Calculated properties

Ti2Cl3I3 in Pm, No. 6, +1.5% uniaxial strain parallel to [010] by PBE+D3(BJ) (remark: doubtful) -> density of states within about 0.2 eV of the Fermi level 0.461 states/eV per atom
V6BiSb in P-6m2, No. 187, (11-20) in-plane biaxial strain of +2% by PBE -> density of states within about 0.2 eV of the Fermi level 0.829 states/eV per atom, energy relative to the unstrained cell 7.771 meV/atom, mean in-plane stress, positive in tension 4.511 GPa
LuSnPBr in R3m by LDA -> density of states within about 0.2 eV of the Fermi level 0.625 states/eV per atom, mean Fermi velocity 2.386 10⁵ m/s
Ta2WMo2 in Fmmm, No. 69, (001) in-plane biaxial strain of +3% by PBEsol -> density of states within about 0.2 eV of the Fermi level 0.564 states/eV per atom, energy relative to the unstrained cell 32.47 meV/atom, mean in-plane stress, positive in tension 10.20 GPa
CoV2S2Se2 in Cm, +1% biaxial strain in the (001) plane, other dimensions held by WC -> density of states within about 0.2 eV of the Fermi level 0.684 states/eV per atom
CuCoP in P-62m, No. 189 by LDA -> density of states within about 0.2 eV of the Fermi level 0.739 states/eV per atom
CuWSe4 in P2/m, No. 10 by LDA -> density of states within about 0.2 eV of the Fermi level 0.498 states/eV per atom
AgInSn in Cm, No. 8 by LDA (remark: doubtful) -> density of states within about 0.2 eV of the Fermi level 0.352 states/eV per atom
AgCu3Ni2Sn2 in R3m by PBEsol -> density of states within about 0.2 eV of the Fermi level 0.402 states/eV per atom
Mo3Al in Fm-3m, No. 225, fixed Cu3Al cell by AM05 -> density of states within about 0.2 eV of the Fermi level 0.580 states/eV per atom, mean Fermi velocity 5.642 10⁵ m/s
TaVCN in P3m1, No. 156, (10-10) in-plane biaxial strain of +4.5% by TPSS -> density of states within about 0.2 eV of the Fermi level 0.729 states/eV per atom, mean Fermi velocity 2.641 10⁵ m/s
Cs3Bi2 in C2/c, No. 15, -0.5% uniaxial strain parallel to [100] by PBEsol -> density of states within about 0.2 eV of the Fermi level 1.167 states/eV per atom, energy relative to the unstrained cell 0.059 meV/atom, uniaxial stress, positive in tension -0.052 GPa
KNaCo4Se4 in C2/m, No. 12, (001) in-plane biaxial strain of +1.5% by PBEsol -> density of states within about 0.2 eV of the Fermi level 0.800 states/eV per atom, spin polarisation near the Fermi level 29.67 %, largest spin moment on one atom 0.968 μB
B2 AlNi, (111) in-plane biaxial strain of +1.5% by PBEsol -> density of states within about 0.2 eV of the Fermi level 0.422 states/eV per atom, mean Fermi velocity 7.239 10⁵ m/s, energy relative to the unstrained cell 6.117 meV/atom, mean in-plane stress, positive in tension 5.537 GPa
2H-TaS2 in P63/mmc, No. 194, P = 6 GPa by r²SCAN+D3(BJ)-ATM -> density of states within about 0.2 eV of the Fermi level 0.717 states/eV per atom
Hf2MoNb2N5 in I4mm by WC -> density of states within about 0.2 eV of the Fermi level 0.412 states/eV per atom